Computed values

We ran DFT-HSE06 on CaAgGa2Ge (I4mm) (remark: doubtful: it includes the strain energy of another functional's geometry) and found that its ΔEf is -0.35 eV per atom.
When Bi3GaSe6 (R3m) is calculated with r2SCAN+D3(BJ)+SOC, the ΔEf is -0.35 eV per atom.
When InGa2Al3Sb6 (P3m1) (pressure: 2 GPa) is calculated with DFT-PBEsol (remark: without LO-TO splitting), the highest-frequency Γ mode without LO–TO splitting is 336 1/cm.
When ordered Mg0.8Zn0.2S0.4Se0.6 (Imm2) ((001) plane strained biaxially by +1.5%) is calculated with BLYP, the calculated direct gap Eg,dir is 2.619 eV.
We ran DFT-PBEsol on La7In (Fm-3m) (under uniaxial strain of +3% in the [110] direction) and found that its volume is 32.1 Å³/atom.
We ran DFT-HSE06 on Sn3Hg2PbS6 (P-31m) (remark: doubtful: the cell and its end members may not have kept one structure) and found that its energy of mixing ΔE_mix (reference states: SnHgS2 and SnPbS2, both in space group P-3m1) is 86.16 meV per atom.
When ordered SnS0.2Se0.6Te0.2 (R3m) is calculated with GW (G0W0@r2SCAN) (remark: doubtful), the calculated energy band gap is 0.32 eV.
When ScInGeAl (P-1) is calculated with DFT-HSE06, the volume is 19.3 Å³/atom.